Formula  Space group  System  Functional  Remark  Result
MoTiTe$_{4}$  #10  -  PBEsol+DMFT  -  maximum long-time d-shell magnetic moment in the paramagnetic phase 0.567 μB; largest instantaneous d-electron local moment 1.927 μB; quasiparticle mass enhancement 1.342
NbW$_{3}$S$_{5}$Te$_{3}$  #156  -1.5% biaxial strain in the (0001) plane  DFT (LDA)  -  density of electronic states g(E) within roughly 0.4 eV on either side of the Fermi level 0.308 states/eV per atom
Ti$_{3}$NbSi$_{2}$  #63  -  PET-OMat-S (machine-learned potential)  -  speed of sound (shear waves, polycrystal) 4.255 km/s; Debye temperature from elastic constants 559.9 K
Cr4Ru  I4/m  -  MACE-MPA-0 (machine-learned potential)  without LO-TO splitting  ω$_{max}$(Γ) 249 cm-1
Cs$_{2}$PtC$_{6}$N$_{6}$  #162  -  DFT (r2SCAN)  -  V/N 26.2 Å³ per atom
ordered Zr$_{0.25}$Ti$_{0.75}$S$_{2}$  #10  -  PET-MAD-S 1.6+D3(BJ) (machine-learned potential)  -  relative energy vs. R$\bar{3}$m ordering 2.286 meV per atom
Co$_{6}$PtPd  #123  +3.6% uniaxial strain along [110], other dimensions held  DFT (LDA)  -  density of electronic states g(E) within roughly 0.2 eV on either side of the Fermi level 1.188 states/eV per atom; spin polarisation of the electronic states near the Fermi level -73.53 %; max. atomic spin moment m$_{s}$ 1.840 μB
YTeS  #8  -  SCAN+rVV10  doubtful: it includes the strain energy of another functional's geometry  formation energy -1.60 eV per atom